{"formula": "TaNb2Ge6", "sg": "C222, #21", "case": "bismuth incorporated on the germanium sublattice (next to 5 Ge, 2 Nb and 3 Ta), 4.17% Bi", "xc": "r²SCAN", "density of states within about 0.4 eV of the Fermi energy [states/eV per atom]": 0.332}
{"formula": "CaScSe2", "sg": "R-3m, #166", "case": "(10-10) face, 5.7 Å film", "xc": "r²SCAN", "mean nearest-neighbour distance [Å]": 2.701, "vertical distance between the film's topmost and bottommost nuclei [Å]": 5.626, "shortest nearest-neighbor distance [Å]": 2.612}
{"formula": "Cs2AlHF4", "sg": "P4/mmm, #123", "xc": "MGGAC", "me* [mₑ]": 0.87}
{"formula": "PtAuAg10", "sg": "Cm, #8", "xc": "r²SCAN", "remark": "doubtful: it includes the strain energy of another functional's geometry", "formation energy from the elements [eV atom⁻¹]": 0.0}
{"formula": "AcZnAsO", "sg": "P4/nmm, #129", "case": "(100) face, 4.1 Å film", "xc": "r²SCAN", "electron affinity [eV]": 3.0}
{"formula": "MoAl5", "sg": "P6_322, #182", "xc": "GGA-PBEsol", "density of states within about 0.4 eV of the Fermi energy [states/eV per atom]": 0.206}
{"formula": "V2CuAl", "sg": "P4/mmm, #123", "xc": "r²SCAN", "density of states within about 0.4 eV of the Fermi energy [states/eV per atom]": 0.797}
{"formula": "Ag2Cu2In", "sg": "R-3m", "xc": "PET-OMat-S (machine-learned potential)", "lowest zone-center optical phonon frequency (negative if imaginary) [cm⁻¹]": 33.27}